compound & symmetry & method & calculated Eg (with SOC) [eV] \\
\hline
monoclinic CaMg3Sn2 & No. 12 & r²SCAN & 0.00 \\